Computed values

crystal	symmetry	system	functional	result
Ru4Zn2SnGe	P4/mmm	-	r²SCAN	lattice constant a 4.292 angstrom; c-axis length 6.134 angstrom
Ni₂In₃	P3̄m1, trigonal	Cd substituting for Ni (Cd_Ni), on 1 of 12 sublattice sites	r²SCAN	lattice constant a 4.417 angstrom; c-axis length 5.359 angstrom; doped-site bond distance d_avg, averaged over the 11 nearest neighbours 2.877 angstrom; per-atom volume change ΔV/V0 2.918 %
MgZn₂Al₂	I4/mmm, tetragonal	-	r²SCAN	lattice constant a 3.879 angstrom; c-axis length 11.64 angstrom; crystallographic density Dx 3.964 g/cc; mean NN distance 2.589 angstrom; shortest interatomic distance 2.387 angstrom
A15 tungsten	-	Ti substitutional (Ti_W) (14-fold site), x_Ti = 3.12%	r²SCAN	lattice constant a 5.052 angstrom; doped-site bond distance d_avg, averaged over the 14 nearest neighbours 2.934 angstrom; per-atom volume change ΔV/V0 -0.057 %
EuTiO₃Cl	C2/m, monoclinic	-	GGA-PBEsol	lattice constant a 9.725 angstrom; cell parameter along the b axis 3.882 angstrom; c-axis length 10.02 angstrom; crystallographic density Dx 5.195 g/cc; mean NN distance 2.103 angstrom; lattice angle β of the conventional cell 106.7 °
Al₄Zr₂C₅	C2/m, monoclinic	-	r²SCAN	lattice constant a 5.790 angstrom; cell parameter along the b axis 3.343 angstrom; c-axis length 13.81 angstrom
perovskite zinc metagermanate	Pnma, orthorhombic	Pb substituting for Ge (Pb_Ge), on 1 of 8 sublattice sites	HSE	lattice constant a 5.127 angstrom; cell parameter along the b axis 7.426 angstrom; c-axis length 5.045 angstrom; doped-site bond distance d_avg, averaged over the 6 nearest neighbours 2.105 angstrom; per-atom volume change ΔV/V0 3.835 %
D03-ordered triiron aluminide	-	Mn substituting for Al (Mn_Al), on 1 of 8 sublattice sites	r²SCAN	lattice constant a 5.792 angstrom; doped-site bond distance d_avg, averaged over the 8 nearest neighbours 2.462 angstrom; per-atom volume change ΔV/V0 0.293 %